{"formula": "Cd₄Hg₂Se₃Te₃", "sg": "#6", "case": "neutral Hg vacancy (VHg) (site 2 of 2), 24-atom cell, μi = μi(pure element)", "xc": "MACE-MPA-0 (machine-learned potential)", "ΔEf [eV]": 0.94}
{"formula": "In₄Al₂P₃Sb₃", "sg": "#146", "xc": "HSE06", "density of states N(E) averaged over approximately EF ± 0.4 eV [states/eV per atom]": 0.042}
{"formula": "Mg₃Ag₂Ga₉", "sg": "#12", "case": "In-on-Ag substitution (InAg), 1-in-4 replacement", "xc": "r2SCAN", "energy of substitution [eV]": 0.79}
{"formula": "Cs4CdZnPb2", "sg": "C2/m", "case": "Au substituting for Cd, 1 in 4", "xc": "BEEF-vdW", "remark": "doubtful: it includes the strain energy of another functional's geometry", "energy of substitution [eV]": -0.06}
{"formula": "Al₂B₄N₃P₃", "sg": "#21", "case": "neutral N vacancy (VN) (next to 2 B), supercell of 48 atoms", "xc": "PBEsol", "remark": "doubtful", "total magnetic moment per cell [μB]": 0.335, "maximum spin magnetic moment on a single atom [μB]": 0.024}
{"formula": "Pt₅Ni", "sg": "#189", "case": "(101̄0) surface, film thickness 16.3 Å", "xc": "HISS", "remark": "doubtful: the run may have ended in a false, metastable or unconverged electronic or spin state", "density of states N(E) averaged over approximately EF ± 0.2 eV [states/eV per atom]": 0.456, "near-EF spin polarization [%]": -51.24, "maximum spin magnetic moment on a single atom [μB]": 1.557}
{"formula": "Cu₂MnSiS₄", "sg": "#121", "xc": "r2SCAN", "mean atomic volume [Å³/atom]": 18.4}
{"formula": "rhombohedral Sb", "sg": "R-3m", "case": "Sc substituting for Sb, 3.12% Sc", "xc": "LDA", "density of states N(E) averaged over approximately EF ± 0.4 eV [states/eV per atom]": 0.236}
{"formula": "UGeO4", "sg": "I41/a", "case": "(001) surface, 11.0 Å film", "xc": "PET-OMat-S+D3(BJ) (machine-learned potential)", "surface energy γ [J/m²]": 1.12}
{"formula": "PbSnSe2", "sg": "R3m", "case": "sheet, 4 layers", "xc": "rVV10", "cleaving energy [J/m²]": 1.25}
{"formula": "PtAg₂", "sg": "#164", "xc": "r2SCAN", "formation energy per atom [eV/atom]": -0.06}
{"formula": "Fe3Al", "sg": "Fm-3m", "case": "Ge substituting for Al, 1 in 8", "xc": "LDA", "remark": "doubtful", "total magnetic moment per cell [μB]": 45.96}
{"formula": "Hf₂ZrTi₃N₆", "sg": "#8", "case": "Bi-on-Ti substitution (BiTi) (site 3 of 3), 11.1% Bi-doped", "xc": "HSE06", "remark": "doubtful: the cells may differ in a second way, such as a distortion that only some of them made, so their differences needn't come from the stated change", "density of states N(E) averaged over approximately EF ± 0.4 eV [states/eV per atom]": 0.211}
{"formula": "WRu₅Al₄", "sg": "#123", "case": "(101) surface, film thickness 11.7 Å", "xc": "mBEEF", "density of states N(E) averaged over approximately EF ± 0.2 eV [states/eV per atom]": 0.642}
{"formula": "Zr₂AuB₂", "sg": "#65", "xc": "PBEsol", "computed energy gap [eV]": 0.00}
{"formula": "Hf2NiAsP", "sg": "P63/mmc", "case": "Ag substituting for Ni, 1 in 6", "xc": "r2SCAN", "density of states N(E) averaged over approximately EF ± 0.4 eV [states/eV per atom]": 0.283}
{"formula": "MnCoPtGa", "sg": "#216", "xc": "LDA", "magnetization M [μB/atom]": 1.23}
{"formula": "ordered AlAs₀.₃₇₅Sb₀.₆₂₅", "sg": "#6", "case": "neutral As antisite on the Sb site (AsSb) (site 1 of 4), 64-atom cell, μi = μi(pure element)", "xc": "r2SCAN", "ΔEf [eV]": -0.69}
{"formula": "SrLaAuIn", "sg": "F-43m", "case": "neutral La-on-In antisite, 32-atom cell", "xc": "PBEsol", "density of states N(E) averaged over approximately EF ± 0.4 eV [states/eV per atom]": 0.726}
{"formula": "inverse perovskite Sr₃GeO", "sg": "#62", "case": "Se-on-Ge substitution (SeGe), 1-in-8 replacement", "xc": "HSE06", "remark": "doubtful: the moment doesn't fit the electron count, so bands are partly filled on this k-mesh", "computed largest Eg near the Fermi energy [eV]": 0.336, "computed electronic gap between occupied and empty levels [eV]": 0.000, "total magnetic moment per cell [μB]": 1.25, "maximum spin magnetic moment on a single atom [μB]": 0.047}
{"formula": "BaNiF₆", "case": "(112̄0)-oriented film, thickness of about 11 Å, with substitution of the outermost F by Br", "xc": "HSE12", "remark": "doubtful: the run may have ended in a false, metastable or unconverged electronic or spin state", "computed energy gap [eV]": 0.00}
{"formula": "RbAu2PSe4", "sg": "I222", "case": "(010) surface, 12.0 Å film", "xc": "HISS", "VBM depth below vacuum [eV]": 6.15}
{"formula": "Na2AgCl3", "sg": "Immm", "case": "(010) surface, 11.1 Å film", "xc": "HSEsol", "electron affinity [eV]": 2.46}
{"formula": "Sc₅Ag₄Zn", "sg": "#123", "case": "(101) surface, film thickness 9.9 Å", "xc": "PBEsol", "surface energy γ [J/m²]": 1.59}
{"formula": "Au₅Ag₃In₆Sn₂", "sg": "#25", "case": "neutral Au antisite on the In site (AuIn) (site 4 of 4), supercell of 32 atoms", "xc": "r2SCAN", "average outward displacement of the defect's nearest neighbors [Å]": -0.060, "maximum host-atom displacement [Å]": 0.348}
{"formula": "Cu₃O₂F₂", "sg": "#14", "case": "(010) surface, film thickness 9.0 Å", "xc": "HSE06", "VBM depth below vacuum [eV]": 7.01}
{"formula": "Cd₂Pt₃Si", "sg": "#166", "xc": "SevenNet-0 (machine-learned potential)", "mean atomic volume [Å³/atom]": 17.0}
{"formula": "TiCoGe₂", "sg": "#129", "case": "(100) surface, film thickness 3.7 Å", "xc": "PBEsol", "work function Φ [eV]": 4.54}
{"formula": "Ga₃Al₃As₂Sb₄", "sg": "#25", "case": "neutral Ga antisite on the Sb site (GaSb) (site 1 of 3), supercell of 24 atoms", "xc": "r2SCAN", "average outward displacement of the defect's nearest neighbors [Å]": -0.121, "maximum host-atom displacement [Å]": 0.160}
{"formula": "RhPt₄", "sg": "#166", "xc": "SCAN+rVV10", "density of states N(E) averaged over approximately EF ± 0.4 eV [states/eV per atom]": 1.468}
{"formula": "TiSn₄S₉Se", "sg": "#8", "case": "two-dimensional crystal, 2 layers thick", "xc": "HSE06+D3(BJ)", "remark": "doubtful: differences from other cells or methods may come from unequal k-meshes, smearings or other settings", "computed energy gap [eV]": 1.13}
{"formula": "Sc6Pd5In", "sg": "C2/m", "case": "neutral Pd vacancy (site 1 of 3), 24-atom cell", "xc": "r2SCAN+SOC", "density of states N(E) averaged over approximately EF ± 0.4 eV [states/eV per atom]": 0.669}